r2SCAN on r2SCAN+rVV10 geometries run on bare AlN(10-10), surface Al atom (bonded to 3 N, and to N of the adsorbate; 0.1 Å above the adsorbate-free surface's top heavy atom) beside intact adsorbed SiMe3(NMe2), coverage 1.08 per nm² (remark: at best metastable, as a reacted form is lower) finished: Bader charge of Al (ground state) = 2.40 e, Bader charge of Al (with the core hole, counting its charge) = 2.65 e
r2SCAN on r2SCAN+rVV10 geometries run on clean α-Al2O3(0001) slab, surface Al atom (bonded to 3 O, and to S of the adsorbate; 0.3 Å above the adsorbate-free surface's top heavy atom) beside intact adsorbed EtSH, areal coverage of 0.73 per square nanometer finished: Bader charge of Al (ground state) = 2.45 e, Bader charge of Al (with the core hole, counting its charge) = 2.83 e
r2SCAN on r2SCAN+rVV10 geometries run on clean (110)-oriented RuAl surface, surface Al atom (bonded to 6 Ru and 2 Al, and to Cl and Mo of the adsorbate; level with the adsorbate-free surface's top heavy atom) beside reacted MoCl5 (split into Cl4Mo (on Al and Ru) and Cl (on Al and Ru)), areal coverage of 1.00 per square nanometer (remark: other products may be lower) finished: Bader charge of Al (ground state) = 1.90 e, Bader charge of Al (with the core hole, counting its charge) = 0.53 e
r2SCAN run on HfZrO4 (Pc), Al on Zr's site next to Al on Zr's site, polar orthorhombic phase, Hf and Zr in alternate (001) planes, charge -2, atom: Al with 6 O at 1.85 to 2.20 Å, part of the defect finished: Bader charge of Al (ground state) = 2.52 e
r2SCAN on r2SCAN+rVV10 geometries run on SiO2 (amorphous, dried, strained and exposed Si, free OH: 1.4/nm²), Al atom (in C4H10Al; bonded to 2 C, and to O of the surface) of reacted AlEt3 (split into C4H10Al (on O) and C2H5 (on Si)), areal coverage of 0.69 per square nanometer (remark: one small patch, and a learned potential made the glass; the surface is metastable, as it has a lower form; other products may be lower) finished: Bader charge of Al (ground state) = 2.28 e, Bader charge of Al (with the core hole, counting its charge) = 2.37 e, adsorbate's gain of Bader electrons with the core hole (which overstates the charge transfer) = 0.20
r2SCAN on r2SCAN+rVV10 geometries run on clean (110)-oriented NiAl surface, surface Al atom (bonded to 6 Ni and 2 Al, and to O of the adsorbate; 0.2 Å above the adsorbate-free surface's top heavy atom) beside intact adsorbed acetic acid, areal coverage of 1.08 per square nanometer (remark: at best metastable, as a reacted form is lower) finished: Bader charge of Al (ground state) = 1.79 e, Bader charge of Al (with the core hole, counting its charge) = 0.41 e
r2SCAN run on aluminum interstitial in amorphous SiO2, q = 0, mean over supercells (remark: a learned potential made the glass; charge or spin leaves the guest in some cells) finished: Bader charge of Al (at the transition state of migration) = 0.68 e, net spin moment (at the transition state of migration) = 1 μB, distance from Al to its nearest atom (at the transition state of migration) = 2.21 Å, strain energy of the glass (at the transition state of migration) = 1.63 eV
r2SCAN run on Al atom occupying an Zr site in amorphous Zr61Ni39, mean value over the sites sampled (remark: a learned potential made the glass) finished: Bader charge of Al = 0.96 e, Bader volume of Al = 12.3 Å³, magnetic moment of Al = 0.0 μB, distance from Al to its nearest atom = 2.47 Å
r2SCAN run on Ti3SiC2 (titanium silicocarbide) (P6_3/mmc), vacancy-mediated aluminum diffusion, substitutional on the Si site, paired with V_Si finished: Bader charge of Al (at the transition state) = -0.08 e, magnetic moment of Al (at the transition state) = 0.04 μB, relaxation volume (at the transition state) = 5.6 Å³, shortest Al-Si distance (at the transition state) = 2.48 Å, shortest Al-Ti distance (at the transition state) = 2.54 Å
r2SCAN run on diamond-cubic germanium, defect pair of substitutional aluminum and substitutional nitrogen, at the measured lattice, charge 0, atom: Al with 1 N at 2.01 Å and 3 Ge at 2.51 to 2.52 Å, part of the defect finished: Bader charge of Al (ground state) = 1.94 e
r2SCAN run on W (wolfram) (Im-3m), Al substituting for W at the unstable stacking fault for 1/2[11-1] slip on (112) finished: Bader charge of Al (on the site nearest the fault plane) = 1.58 e, distance from Al to its nearest atom (on the site nearest the fault plane) = 2.677 Å, Bader charge of Al (far from the fault) = 1.57 e, distance from Al to its nearest atom (far from the fault) = 2.765 Å, relaxation volume (far from the fault) = -1.4 Å³
r2SCAN run on monoclinic HfO2(001) film with Ti3AlC(001) top and bottom electrodes, added Al atom (bonded to 4 O at 1.77 to 1.82 Å; 2.8 Å into the monoclinic HfO2(001) from the electrode's outer plane) at Al on Hf's site (2.8 Å into the monoclinic HfO2(001) from the electrode's outer plane) in a stack (remark: one small model of the interface; the stack's own moments are left out) finished: Bader charge of Al (ground state) = 2.58 e, gain of electrons on the atom with a core hole (in the bands within about 1 eV of the Fermi level) = 0.04
r2SCAN run on GaN (gallium(III) nitride) (P6_3mc), Al substituting for Ga at the I1 intrinsic stacking fault on (0001), charge state 0 finished: Bader charge of Al (on the site nearest the fault plane) = 2.50 e, distance from Al to its nearest atom (on the site nearest the fault plane) = 1.895 Å, Bader charge of Al (far from the fault) = 2.50 e, distance from Al to its nearest atom (far from the fault) = 1.896 Å, relaxation volume (far from the fault) = -2.0 Å³
r2SCAN run on WSi2 (tungsten silicide) (I4/mmm), Al_W at the (110) stacking fault, one half-crystal displaced by 1/4[1-11] relative to the other finished: Bader charge of Al (on the site nearest the fault plane) = 2.28 e, distance from Al to its nearest atom (on the site nearest the fault plane) = 2.567 Å, Bader charge of Al (far from the fault) = 2.18 e, distance from Al to its nearest atom (far from the fault) = 2.608 Å, relaxation volume (far from the fault) = 2.7 Å³
r2SCAN run on an extra Al atom in amorphous Zr41Si11N48, relaxed from the largest voids, mean over sites (remark: a learned potential made the glass) finished: Bader charge of Al (at rest) = 2.11 e, Bader volume of Al (at rest) = 6.4 Å³, magnetic moment of Al (at rest) = 0.0 μB, distance from Al to its nearest atom (at rest) = 1.86 Å
r2SCAN run on aluminum interstitial in amorphous Ta40W35Si25, relaxed from the largest voids, site-averaged (remark: a learned potential made the glass) finished: Bader charge of Al (at the easiest hop's saddle) = 1.27 e, Bader volume of Al (at the easiest hop's saddle) = 8.4 Å³, magnetic moment of Al (at the easiest hop's saddle) = 0.0 μB, distance from Al to its nearest atom (at the easiest hop's saddle) = 2.37 Å
r2SCAN (VASP) run on Si (Fd-3m), Al on Si's site at the intrinsic stacking fault on (111), charge -1 finished: Bader charge of Al (on the site nearest the fault plane) = 1.9 e, shortest Al-Si distance (on the site nearest the fault plane) = 2.419 Å, displacement of Al off its site (on the site nearest the fault plane) = 0.00 Å, Bader charge of Al (far from the fault) = 1.9 e, shortest Al-Si distance (far from the fault) = 2.412 Å, displacement of Al off its site (far from the fault) = 0.00 Å
r2SCAN on r2SCAN+rVV10 geometries run on bare amorphous InGaZnO4, Al atom (in CH3AlCl; bonded to C and Cl, and to 2 O of the surface) of reacted AlMe2Cl (split into CH3AlCl (on O) and CH3 (on O)), coverage 0.86 per nm² (remark: one small patch, and a learned potential made the glass; other products may be lower) finished: Bader charge of Al (ground state) = 2.38 e, Bader charge of Al (with the core hole, counting its charge) = 2.63 e, adsorbate's gain of Bader electrons with the core hole (which overstates the charge transfer) = 0.25
r2SCAN run on aluminum interstitial in amorphous La2Si2O7, net charge +3, mean of per-cell minimum-energy sites (remark: a learned potential made the glass) finished: Bader charge of Al = 2.58 e, net spin moment = 0 μB
r2SCAN on r2SCAN+rVV10 geometries run on amorphous Si3N4 (NH2: 4.3 nm⁻², NH: 4.3 nm⁻²), Al atom (bonded to 3 C, and to N of the surface) of intact adsorbed AlMe3, areal coverage of 0.86 per square nanometer (remark: one small patch, and a learned potential made the glass; the surface is metastable, as it has a lower form) finished: Bader charge of Al (ground state) = 2.31 e, Bader charge of Al (with the core hole, counting its charge) = 2.38 e, adsorbate's gain of Bader electrons with the core hole (which overstates the charge transfer) = 0.19
r2SCAN on r2SCAN+rVV10 geometries run on gaseous aluminium trichloride (AlCl3), Al atom (bonded to 3 Cl), isolated gas-phase molecule finished: Bader charge of Al (ground state) = 2.35 e, Bader charge of Al (with the core hole, counting its charge) = 2.50 e
r2SCAN run on Ta2C (P-3m1), Al migration by the interstitial mechanism finished: Bader charge of Al (in the lowest state) = 0.17 e, magnetic moment of Al (in the lowest state) = 0.0 μB, relaxation volume (in the lowest state) = 17.8 Å³, shortest Al-Ta distance (in the lowest state) = 2.37 Å, shortest Al-C distance (in the lowest state) = 2.50 Å
r2SCAN on r2SCAN+rVV10 geometries run on bare Rh(111), Al atom (in AlCl2; bonded to 2 Cl, and to 3 Rh of the surface) of reacted AlCl3 (split into AlCl2 (on Rh) and Cl (on Rh)), coverage 1.01 per nm² (remark: other products may be lower) finished: Bader charge of Al (ground state) = 2.15 e, Bader charge of Al (with the core hole, counting its charge) = 1.55 e, adsorbate's gain of Bader electrons with the core hole (which overstates the charge transfer) = 1.41
r2SCAN run on BN (boron nitride) (F-43m), substitutional Al solute on the B site at a coherent (111) twin boundary, rotation-type twin, total supercell charge 0 finished: Bader charge of Al (on the site nearest the fault plane) = 2.51 e, distance from Al to its nearest atom (on the site nearest the fault plane) = 1.752 Å, Bader charge of Al (far from the fault) = 2.51 e, distance from Al to its nearest atom (far from the fault) = 1.748 Å, relaxation volume (far from the fault) = 8.3 Å³